Within HSE06 on r2SCAN geometries, an O atom (bonded to 2 In and 1 Ga; 2.96 Å from the defect) at an O vacancy (charge 0; the missing O was bonded to 4 In; nearest metals In at 1.9 Å, In at 2.1 Å, In at 2.2 Å, Ga at 3.3 Å and In at 3.6 Å) in amorphous In-Ga oxide (In:Ga = 1:2) (remark: such values missed their lab check; a learned potential made the glass) is found to have a ¹⁷O NMR quadrupolar coupling parameter C_Q of 4.01 MHz.